Calculated properties

With r²SCAN, we obtain for AgAu3Ca2 (space group Cm, No. 8) a resistivity times mean free path along worst axis of 23.3 ×10⁻¹⁶ Ω m².